Calculated properties

Within PBEsol, polar orthorhombic (Pca21) Hf0.5Zr0.5O2 with Ca on 6.25% of the cation sites and Ta on 12.5% of the cation sites (stress-free, one quasi-random Hf13Zr13Ta4Ca2O64 cell) is found to have an average clamped static dielectric constant of 25.5, a static dielectric constant along the long a axis at fixed strain of 22.3, an ε_22(0), electronic plus ionic, at fixed strain of 28.4 and a low-frequency dielectric constant along [001], the polar axis, at constant strain of 25.9.

Li replacing Al adjacent to Li replacing Al in wurtzite AlN (P63mc, #186) (in its lowest form at each charge) was studied in HSE06 (remark: the spin is unsure; not checked against measurements), where its Ω_rel for q = -1 with E_F at the valence-band maximum equals 9.0 Å^3, its charge-state -1 relaxation volume, Fermi level pinned to the conduction band edge equals 2.0 Å^3, its dΔE_f/dε for (001) in-plane biaxial strain (positive in tension), q = -1, ε_F = 0 at the VBM equals -246 meV/%, its strain sensitivity of the defect formation energy under [100] uniaxial tensile stress, signed minimum over orientations (q = -1, Fermi level at VBM) equals -148 meV/% and its upper limit over orientations of the formation energy vs. tensile strain slope, uniaxial stress along [100], charge -1, Fermi energy at the valence band edge equals 27 meV/%.